Q: What does r²SCAN give for hexagonal Zr3C2Bi (#194)?
A: The plasma frequency is 5.09 eV, the RMS Fermi velocity is 7.33 ×10⁵ m/s, the ρλ is 14.4 ×10⁻¹⁶ Ω m², the lowest free-carrier plasma energy is 2.70 eV, the largest intraband plasma frequency is 5.94 eV and the product of resistivity and electron mean free path along the most favourable axis is 10.7 ×10⁻¹⁶ Ω m².

Task: estimate the r²SCAN result for orthorhombic nickel bismuth telluride Ni2BiTe (#57).
Answer: plasma frequency 4.40 eV, RMS Fermi velocity 5.08 ×10⁵ m/s, ρλ 13.9 ×10⁻¹⁶ Ω m², lowest free-carrier plasma energy 4.08 eV, largest intraband plasma frequency 4.57 eV and product of resistivity and electron mean free path along the most favourable axis 13.0 ×10⁻¹⁶ Ω m²

Q: What does r²SCAN give for ZrTi2Te (Cmcm)?
A: The plasma frequency is 2.06 eV, the RMS Fermi velocity is 2.17 ×10⁵ m/s, the ρλ is 27.4 ×10⁻¹⁶ Ω m², the lowest free-carrier plasma energy is 1.89 eV, the largest intraband plasma frequency is 2.16 eV and the product of resistivity and electron mean free path along the most favourable axis is 24.9 ×10⁻¹⁶ Ω m².

Task: estimate the r²SCAN result for tetragonal titanium niobium silicide Ti2NbSi (#123).
Answer: plasma frequency 4.30 eV, RMS Fermi velocity 4.07 ×10⁵ m/s, ρλ 11.4 ×10⁻¹⁶ Ω m², lowest free-carrier plasma energy 4.12 eV, largest intraband plasma frequency 4.63 eV and product of resistivity and electron mean free path along the most favourable axis 10.0 ×10⁻¹⁶ Ω m²